MACE-MPA-0 (machine-learned potential) gives In substituting for Cu in SrCu3O4 (space group Pm-3n) (1 in 12) a ΔE$_{sub}$ of -1.3 eV.